First-principles data

single silicon vacancy near the boundary between SiO₂ and (110) Si₀.₇₅Ge₀.₂₅ epitaxially strained to Si, d_int = 4.7 Å in Si₀.₇₅Ge₀.₂₅ (interface #1), 1NN shell: 1 Ge, 3 Si | DFT-r2SCAN (remark: one site in one model; one charge is only metastable; the same calculation in HSE06 missed its lab check) | (-1/-2) charge transition level above the VBM of Si₀.₇₅Ge₀.₂₅ 0.64 eV
B_Si with additional H near the interface of HfO₂/SiO₂ on strained Si₀.₇₅Ge₀.₂₅(001) (strained to Si), 7.3 Å beneath interface 1 in Si₀.₇₅Ge₀.₂₅, upper (001) Si₀.₇₅Ge₀.₂₅–SiO₂ interface | DFT-r2SCAN (remark: one site in one model; one charge is only metastable; the passivant doesn't stay bonded at the defect; the same calculation in HSE06 missed its lab check) | (0/-2) charge transition level above the VBM of Si₀.₇₅Ge₀.₂₅ 0.87 eV | (-1/-2) charge transition level above the VBM of Si₀.₇₅Ge₀.₂₅ 0.87 eV